At the HSE06@PBE level, AlGa₃B₄N₄P₄ in P6̄m2, no. 187 shows a theoretical min. direct gap of 0.825 eV.
According to B3PW91, ordered CdSe₀.₅Te₀.₅ in P3m1, no. 156 has a theoretical min. direct gap of 1.289 eV.
According to PBE+D3(BJ), Li₄BaN₂ in I4₁/amd, no. 141 has a theoretical min. direct gap of 1.121 eV.
At the DFT (PBEsol) level, rock-salt AlAs in Fm3̄m, no. 225 shows an average DOS within approximately ±0.2 eV of the Fermi level of 0.395 states/eV per atom, a mean carrier speed at the Fermi energy of 7.545 10⁵ m/s and a ΔE relative to the WZ phase of 193.9 meV atom⁻¹.
At the SCAN level, simple cubic Bi in Pm3̄m, no. 221 shows an average DOS within approximately ±0.2 eV of the Fermi level of 0.507 states/eV per atom and a mean carrier speed at the Fermi energy of 17.88 10⁵ m/s.
In experiments on MgTiO3 (R-3), the band gap is 3.7 eV (298 K). At the DFT (PBE) level, geikielite (MgTiO₃) shows a theoretical energy gap of 3.75 eV.
According to DFT (PBE), CrPtTe₄ in P2/m, no. 10 (at 8 GPa) has a net magnetic moment μ of 0.47 μ_B/atom.
According to PBE+D3, ordered Al₀.₅Ga₁.₅O₃ in R3, no. 146 (+2% biaxial strain parallel to (0001), zero out-of-plane strain) has a CBM effective mass of 0.24 mₑ.